DFT results

Task: estimate the MACE-MPA-0 (machine-learned potential) result for orthorhombic BaMnP2V (F222) (remark: not the ground state).
Answer: bulk modulus 67 GPa

Task: estimate the PET-MAD-S 1.6 (machine-learned potential) result for trigonal AlAs3BIn (P3m1) (P3m1-ordered, unlike-pair fraction 50%).
Answer: bulk modulus 73 GPa

Task: estimate the r2SCAN result for orthorhombic CrMo6Ta (Cmmm).
Answer: bulk modulus 260 GPa

Q: What does HSEsol+SOC give for CaI2 (Pnma)?
A: The bulk modulus is 12 GPa.

Q: What does HSE06 give for tetragonal CoLaPSi (P4/nmm)?
A: The bulk modulus is 96 GPa.

Task: estimate the PBEsol result for CaZnV2O7 (C2).
Answer: bulk modulus 89 GPa

Q: What does SevenNet-0 (machine-learned potential) give for Zr2Ni3 (Cmce)?
A: The bulk modulus is 157 GPa.

Q: What does EAM (force field) give for rhombohedral Au3Cu2 (R-3m)?
A: The bulk modulus is 151 GPa.